First-principles data

Crystal & Symmetry & System & Method & Remark & Result \\
\hline
process BH2(g) + e⁻ → BH(g) + H⁺(g) + 2e⁻ & - & - & r²SCAN-D4//ωB97X-D3(BJ) & not checked against measurements & thermochemical onset at 0 K 17.53 eV \\
fluorite-type NiSi2 & - & V(Si)-mediated Ge(Si) diffusion, path: the lowest for long-range travel & RPBE & not checked against measurements & ΔP_min, lowest principal value of the transition-state elastic dipole tensor less the orientational average of the ground-state one (P > 0 for expansion) 0.6 eV; ΔP2 (ΔP1 ≤ ΔP2 ≤ ΔP3), principal values of the saddle-point elastic dipole minus the orientation-averaged ground-state dipole, positive = expansive 1.6 eV; maximum eigenvalue of the elastic dipole difference P_saddle − ⟨Pgs⟩, with ⟨ ⟩ the average over orientations (positive = expansive) 4.3 eV \\
aqueous conversion of [Fe(NO3)2(H2O)4]⁺ (octahedral, sextet, ligand bound by 2 O) to [Fe(NO3)2(H2O)4]⁺ (dodecahedral, sextet, ligand bound by 4 O) & - & ligand, in any protonation state: nitrate & r²SCAN-D4/SMD//B3LYP-D4 with no outer waters & not checked against measurements & ΔG° at 25 °C -5.5 kJ mol⁻¹ \\
an isolated pair of neutral B and Sb atoms & - & lowest electronic state found, head-on collision, by centre-of-mass energy & scalar-relativistic PBE0 & not checked against measurements & r_min(E = 1 eV) 1.583 Å; r_min(E = 3 eV) 1.499 Å; r_min(E = 10 eV) 1.330 Å; r_min(E = 30 eV) 1.107 Å; r_min(E = 100 eV) 0.834 Å; r_min(E = 300 eV) 0.615 Å \\
(111)-oriented Si surface capped with Cl atoms & - & reaction GeH4(g) + Cl* → GeH3* + HCl(g) (exchange with a surface group; the two bonds swap partners) at a surface Si atom, in-plane supercell area of 1.15 nm² & rev-vdW-DF2//r²SCAN+rVV10 & not checked against measurements & E_ads before reaction (negative = bound) -0.14 eV; ΔE from infinitely separated reactants to infinitely separated products 0.49 eV; reaction energy ΔE from non-interacting reactants to adsorbed products, desorption not included 0.31 eV; ΔE for desorption of the volatile product 0.17 eV \\
Ta(NMe2)5 adsorbed on bare monoclinic HfO2(-111) & - & associative (non-dissociative) adsorption at 0.76 nm⁻² & r²SCAN+rVV10 & partly dissociated, with a bond stretched by over 18% & adsorbate net charge from Bader analysis 0.01 e; vacuum level shift upon adsorption -1.02 eV \\
amorphous SiO2 with 4.1 OH per nm² & - & reaction O-H* + HfCp(NMe2)3 → O-Hf(C5H5)(NMe2)2* + HNMe2 (HfCp(NMe2)3 = (cyclopentadienyl)tris(dimethylamido)hafnium) at a full inhibitor layer of bis(dimethylamino)dimethylsilane (bound by SiMe2(NMe2)2 + H* → SiC4H12N* + C2H7N; 2.1 per nm²), 1.45 nm² cell & ωB97M-V//r²SCAN+rVV10 & not checked against measurements; includes a rearrangement of the surface; one patch of a glass that a learned potential made; the slab has a lower form & reaction energy before product desorption, relative to the separated reactants -1.39 eV; overall energy change of reaction from isolated reactants to isolated products -0.82 eV \\
gaseous Os(OH)4 & - & name: tetrahydroxoosmium & ωB97X-D3(BJ) & a ground state's spin is unsure & Hirshfeld charge q(Os) 0.51 e; min. Hirshfeld charge, single OH ligand -0.18 e; highest Hirshfeld charge on an OH ligand -0.07 e; Hirshfeld spin density on Os 1.50; lowest integrated spin density on one hydroxyl ligand (Hirshfeld partitioning) 0.04; maximum Hirshfeld spin population on a single hydroxo ligand 0.21 \\
4H hexagonal KNbO3 & - & stress-free, space group P21 & r²SCAN+rVV10 & not checked against measurements; the 4H hexagonal cell's phonons weren't tested & average distance from K to its bonded neighbors 2.950 Å; effective number of neighbours coordinating potassium 11.5; average distance from Nb to its bonded neighbors 1.950 Å; effective number of neighbours coordinating niobium 5 \\
amorphous In-Ga-Zn oxide (In:Ga:Zn = 2:1:1) & - & Zn atom (bonded to 4 O; 3.88 Å from the defect) at interstitial H (charge -1; as H on metal; nearest metals Zn at 1.6 Å, Ga at 1.8 Å, In at 3.0 Å, In at 3.2 Å and Zn at 3.3 Å) & HSE06 on r²SCAN geometries & such values missed their lab check; a learned potential made the glass; usually not the lowest form at this charge & ⁶⁷Zn C_Q -15.8 MHz \\
reaction GeCl4(g) + SiHCl3(g) → GeCl3SiCl3(g) + HCl(g) & - & - & r²SCAN-D4//ωB97X-D3(BJ) & not checked against measurements & enthalpy of reaction at 298 K 45.3 kJ mol⁻¹ \\
Y–Ru pair (neutral atoms, isolated) & - & collision treated classically, repulsive wall only, lowest state found, as a function of relative translational energy & scalar-relativistic r²SCAN & not checked against measurements & diffusion cross section at 100 eV 4.43 Å²; diffusion cross section at 300 eV 2.98 Å²; diffusion cross section at 1000 eV 1.72 Å²; diffusion cross section at 3000 eV 0.902 Å² \\
gaseous SnH2(AsH3) & - & name: (arsine)dihydridotin & ωB97M-V without VV10//ωB97X-D3(BJ) & - & net dipole moment 3.12 D \\
the gas-phase reaction PH2(tBu) → PH2 + tBu & - & - & a collision-limit estimate on ωB97M-V//PBE0-D3(BJ) & not checked against measurements & maximum possible log10 k∞ at 200 °C, k∞ in s⁻¹ -11.2; maximum possible log10 k∞ at 300 °C, k∞ in s⁻¹ -5.9; maximum possible log10 k∞ at 400 °C, k∞ in s⁻¹ -2.2 \\
Au5Sn & R32 & crystal structure from r2SCAN & LAK + Boltzmann transport with a constant relaxation time & the same calculation in r2SCAN missed its lab check on Hall coefficients for a constant mean free path; the mean Hall coefficient's sign depends on the scattering that is assumed & low-field Hall coefficient R0 for H ∥ a at T = 295 K -1.27 ×10⁻¹⁰ m³/C; 295 K low-field ordinary Hall coefficient (B along c, electrons negative, holes positive) -0.123 ×10⁻¹⁰ m³/C; direction-averaged ordinary low-field Hall coefficient RH at 295 K (negative for electrons) -0.887 ×10⁻¹⁰ m³/C \\
gas-phase reaction Ti(NMe2)3(O2CH) → TiH(NMe2)3 + CO2 & - & - & r²SCAN-D4//PBE0-D3(BJ) & not checked against measurements & enthalpy of activation, ΔH‡, at T = 298 K for one step 167.3 kJ mol⁻¹ \\